DFT results

Crystal & Space group & System & Method & Remark & Result \\
\hline
GeS & - & freestanding sheet, uniaxial Δa/a0 = +1.5%, with a the shortest lattice vector & PBE & - & electron affinity 3.29 eV \\
tetragonal Ba2AlTaO6 & P4/mmm & - & LDA & without LO-TO splitting & highest zone-center phonon frequency 717 cm⁻¹ \\
cubic Li2AgIn & F-43m & - & PET-OMat-S (machine-learned potential) & - & formation energy -0.31 eV per atom \\
monoclinic LuScSi2Se7 & C2 & at 8 gigapascals & PBEsol & - & volume 22.2 Å³ per atom \\
Mo3WSe8 & Imm2 & - & PBE+D3(BJ) & - & volume 19.8 Å³ per atom \\
rhombohedral Zn2ScAl3O8 & R-3m & +1.6% equibiaxial strain in (0001), other strain components zero & PBEsol & - & mean distance to the nearest neighbour 1.962 Å; shortest distance from Sc to its first shell of neighbours 2.079 Å; longest distance from Sc to its first shell of neighbours 2.079 Å \\
Pb2SSe & - & sheet, +2% uniaxial strain along a shortest lattice vector & GLLB-SC & - & calculated band gap 2.10 eV \\
TaNbS4 & P-6m2 & - & PW91 & - & density of states within about 0.2 eV of the Fermi level 0.805 states/eV per atom \\